DFT results

| Crystal | Case | Method | Remark | Lost infrared intensity, normalised to one cell and quoted for a single line of matching height [km/mol] |
|---|---|---|---|---|
| amorphous SiO2 with 4.1 OH per nm² | loss peak (mostly the Si-H stretch of SiH3 bonded to O) in the infrared difference spectrum (after less before, reacting groups only, field normal to the surface, 20 cm-1 line width) of the step O-H* + O-SiH3* → (O)2SiH2* + H2 (earlier: SiH3(NiPr2) binds at O-H and loses NiPr2 as HNiPr2), 1.5 nm² cell | r²SCAN+rVV10 | not checked against measurements; one small patch, and a learned potential made the glass; the product may have lower forms | 13 |